First-principles data

the reaction Hf(N(CH3)2)2CpN* → Hf(N(CH3)2)CpN* + N(CH3)2* on Hf/N-terminated HfN(100); rev-vdW-DF2; Hf-N distance in the transition state (breaking bond) 3.57 Å; magnitude of the transition state's imaginary frequency (rigid slab) 102 cm-1; net Bader charge on the adsorbate in the transition state -1.45 e; zero-point correction to the forward barrier -0.06 eV